Simulation summary

According to PBEsol, GaAl$_3$Mg$_2$O$_8$ (space group Cm, no. 8) (remark: without LO-TO splitting) has a maximum zone-center phonon frequency (no LO-TO splitting) of 770 cm-1.